First-principles data

Crystal & Case & Theory & Remark & QCC C_Q for In-115 [MHz] \\
\hline
amorphous In-Ga-Zn oxide (In:Ga:Zn = 2:1:1) & In atom (bonded to 6 O; 3.84 Å from the defect) at interstitial H (charge -1; as H on metal; nearest metals Ga at 1.6 Å, In at 2.1 Å, Ga at 2.9 Å, Ga at 3.3 Å and Ga at 3.7 Å) & HSE06 on r²SCAN geometries & such values missed their lab check, which had only other elements; a learned potential made the glass; usually not the lowest form at this charge; includes a lasting rearrangement of the glass; the sign means little, as η is near 1 & -115 \\
a-InZnO (In:Zn = 5:1) & In atom (bonded to 4 O; 3.02 Å from the defect) at an O vacancy (charge +2; the missing O was bonded to 3 In and 1 Zn; nearest metals Zn at 2.5 Å, In at 2.6 Å, In at 2.7 Å, In at 2.7 Å and In at 3.0 Å) & HSE06 on r²SCAN geometries & such values missed their lab check, which had only other elements; a learned potential made the glass & 308 \\
a-InGaZnO (In:Ga:Zn = 4:1:1) & In atom (bonded to 5 O; to 6 O without the defect; 2.45 Å from the defect) at interstitial H (charge -1; as a hydroxyl; nearest metals Ga at 2.3 Å, In at 2.4 Å, In at 2.6 Å, Zn at 2.7 Å and In at 2.7 Å) & HSE06 on r²SCAN geometries & such values missed their lab check, which had only other elements; a learned potential made the glass; metals trap two of the electrons, and in HSE06 such forms are almost never as stable as charge +1 & 147 \\
amorphous InGaZnO$_{4}$ (a-InGaZnO$_{4}$) & In atom (bonded to 5 O; 2.50 Å from the defect) at interstitial H (charge +1; as a hydroxyl; nearest metals In at 2.5 Å, Ga at 2.5 Å, Zn at 2.5 Å, In at 2.5 Å and In at 3.0 Å) & HSE06 on r²SCAN geometries & such values missed their lab check, which had only other elements; a learned potential made the glass; the sign means little, as η is near 1 & -329 \\